Calculated properties

Sc2Te3 (100) surface in Fddd, #70, 6.1 Å slab / mBEEF / electron affinity χ 4.55 eV
Cd3S2Te in Imm2, (100) surface, 6.4 Å film / HISS+SOC / electron affinity χ 3.55 eV
CaVAs2O8 (100) surface in C2/m, #12, 4.0 Å slab / HSEsol / electron affinity χ 6.21 eV
BaMg2FeH8 (10-10) surface in P-3m1, #164, 3.9 Å slab / MS2 / electron affinity χ 1.66 eV
ordered Ga0.5In0.5As (110) surface in Pmc2_1, #26, 10.7 Å slab / LAK / electron affinity χ 3.88 eV
Na2SrO2 in P-3m1, (11-20) surface, 11.2 Å film / hybrid DFT (HSE06) / electron affinity χ 1.28 eV
Li2O in Fm-3m, (311) surface, 9.7 Å film / DFT-PBEsol / electron affinity χ 1.49 eV
ScTaO4 (100) surface in Pmn2_1, #31, 3.9 Å slab / rMS-RPBEl / electron affinity χ 2.28 eV
ordered W0.4Mo0.6Se2, P-on-Se substitution (site 2 of 5) in a sheet, 1/20 substitution / DFT (r2SCAN) / electron affinity χ 5.28 eV
ZrPt2S6 in C2/m, sheet, 2 layers / HSE06+D3 (remark: doubtful: the cells may differ in a second way, such as a distortion that only some of them made, so their differences needn't come from the stated change) / electron affinity χ 4.63 eV
clinopyroxene CoGeO3 (001) surface, 9.9 Å slab / DFT (r2SCAN) / electron affinity χ 4.63 eV
MgMnBi2S4Br2 (010) surface in C2/m, #12, 7.8 Å slab / r2SCAN+rVV10 (remark: not the ground state) / electron affinity χ 3.92 eV
Na2LiCoH6, film, in (110) orientation,, ~7 Å thick / DFT (r2SCAN) / electron affinity χ 2.53 eV
In3Al2N3P2 (010) surface in Cm, #8, 3.6 Å slab / hybrid DFT (HSE06) / electron affinity χ 3.31 eV
Cd4ZnSeTe4 in I-4m2, (100) surface, 4.5 Å film / hybrid DFT (HSE06) / electron affinity χ 3.29 eV
ordered Sn0.5Ge0.5Te in Pmc2_1, #26, 2D sheet, layer count 1 / DFT (LDA) (remark: doubtful) / electron affinity χ 3.49 eV
CsBH4 (001) surface in F-43m, #216, 14.4 Å slab / DFT-PBEsol / electron affinity χ 1.06 eV
InGaWO6 (100) surface in P-42_1m, #113, 4.7 Å slab / HISS+SOC / electron affinity χ 4.77 eV
MnPbTeO6 (11-20) surface in P312, #149, 10.2 Å slab / r2SCAN+rVV10 (remark: not the ground state) / electron affinity χ 5.17 eV
K2CuCoH6, film, in (11-20) orientation,, film thickness ~11 Å, plane indexed on the ordered lattice, F replacing the outermost H atoms / HISS / electron affinity χ 3.00 eV
PtSe2, 2D sheet / vdW-DF3-opt1 / electron affinity χ 4.52 eV
BaV2O6 (010) surface in C2/m, #12, 7.5 Å slab / hybrid DFT (HSE06) / electron affinity χ 3.24 eV
Bi2O2S (100) surface in Pnnm, #58, 7.6 Å slab / r2SCAN+rVV10 / electron affinity χ 3.14 eV
CdSn2O2Br2, N-on-O substitution in a sheet, x_N = 10% / DFT (r2SCAN) / electron affinity χ 5.49 eV